DFT results

Formula & Symmetry & System & Method & Remark & Result \\
\hline
monoclinic Ag$_{2}$Al$_{2}$Se$_{3}$S & C2, no. 5 & V$_{S}$ center & r2SCAN with HSE06 band edges & - & unpaired electrons (charge +2) 0.00; unpaired electrons (charge 0) 0.00; unpaired electrons (charge -1) 1 \\
orthorhombic C$_{2}$H$_{7}$N$_{4}$NaO$_{2}$ & Pnma, no. 62 & (0 1 0)-oriented surface, outermost layer 2 H, subsurface O and H, from the bulk band edges & HSE & - & ionization energy 6.43 eV \\
trigonal YAlTeO$_{6}$ & P-31c, no. 163 & Mg$_{Y}$ center & r2SCAN with HSE06 band edges & further charges may be stable & zero phonon line (electron capture at charge 0) 4.14 eV; relaxation energy (electron capture at charge 0) 1.36 eV; mean phonon energy (electron capture at charge 0) 63 meV; lower bound on the Huang Rhys factor (electron capture at charge 0) 21.6; classical barrier to nonradiative capture (electron capture at charge 0) 1.41 eV; emission peak if radiative (electron capture at charge 0) 2.78 eV \\
tetragonal Zr$_{2}$Pd$_{3}$Cu & P4mm, no. 99 & (1 0 0)-oriented surface, outermost layer ZrPdCu, subsurface ZrPd$_{2}$ & r²SCAN & - & work function 3.79 eV \\